Within evGW0@r2SCAN, SrTi$_{3}$O$_{7}$ (P2$_{1}$/m) is found to have a theoretical smallest direct gap of 5.184 eV.